RPBE//r²SCAN+rVV10 predicts that the reaction Zr* + NH3(g) → Zr(NH3)* at the added Zr atom (originally bonded to 6 F) on β-phase ZrF<sub>4</sub>(100) with a single added ZrF<sub>4</sub> unit (periodic surface cell, 1.54 nm² in area) (remark: not checked against measurements) has a reaction energy of the ligand's uptake of -0.65 eV.
r²SCAN+rVV10 predicts that the reaction ZrI3* + F* + SiI4(g) → ZrI4* + SiFI3(g) at a top Zr atom (originally bonded to 6 F) on β-ZrF4(100) (1.54 nm² cell) (remark: not checked against measurements) has a reaction energy of the ligand's uptake of 0.53 eV.